Computed values

Mn$_6$CrP$_4$ (No. 187) by r²SCAN -> ΔE$_f$ -0.51 eV atom⁻¹
SnGa$_3$Ag$_{12}$ (No. 123) by r²SCAN -> per-atom electron population of the occupied Sn(5s) states 1.7, centroid of the occupied Sn 5s PDOS (E$_F$ = 0) -7.42 eV, per-atom electron population of the occupied Sn(5p) states 3.1, centroid of the occupied Sn 5p PDOS (E$_F$ = 0) -3.36 eV
Pd$_2$Mn (No. 12) by r²SCAN -> C11 236 GPa, C12 135 GPa, C13 93.2 GPa, C22 201 GPa, C23 116 GPa, C33 245 GPa
CuC4ONH7Cl (C2/m) by r2SCAN+rVV10 -> per-atom electron population of the occupied N(2p) states 3.4, normalized first moment of the occupied N 2p projected density of states about the VBM -5.08 eV, per-atom electron population of the occupied H(1s) states 0.7, normalized first moment of the occupied H 1s projected density of states about the VBM -5.54 eV, per-atom electron population of the occupied Cu(3d) states 9.6, normalized first moment of the occupied Cu 3d projected density of states about the VBM -1.51 eV